C6H2Cl2O4 [P21/c], under biaxial strain of +2% in the (001) plane, other dimensions fixed by r²SCAN -> CBM effective mass 3.79 m_e